Simulation summary

| Formula | Space group | Case | Theory | Remark | Change in the work of rigid separation from the pure host value, per helium atom [eV] | σ<sub>max</sub> of the rigid traction–separation curve (estimated at the r²SCAN peak position) [GPa] | Relative shift of the maximum traction from the pure-crystal value, estimated at the opening of maximum traction in r2SCAN [%] |
|---|---|---|---|---|---|---|---|
| copper (Cu) | Fm-3m | decohesion at a (100) layer of interstitial helium atoms, He coverage 3.92 atoms nm⁻² or 1 per 4 primitive 1×1 cells, no net cell charge, cleavage through a 1.79 Å interlayer gap | PBEsol on rescaled r²SCAN geometries | not checked against measurements | -2.38 | 14.1 | -43.3 |